Within DFT-PBEsol, Mg5CdTe6 (Pm) is found to have a highest Γ-point phonon frequency of the simulation cell of 272.1 cm-1 and an energy relative to the composition-weighted average of MgTe and CdTe in their R3m forms of 0.837 meV atom⁻¹.

antiperovskite AlTi₃C was studied in DFT (LDA), where its DOS near EF (about ±0.2 eV) equals 0.571 states/eV per atom.

SrB2O4 (Cccm) was studied in B3LYP, where its bulk modulus B equals 97 GPa.

BeZnTe2 (Pmn21) (+1.2% uniaxial strain along [001]) was studied in DFT-r2SCAN, where its min. optical phonon freq. at Γ (imag. as negative) equals 54.97 cm-1, its mean high-frequency relative permittivity equals 7.371 and its n_avg (long-wavelength limit, mean over directions) equals 2.715.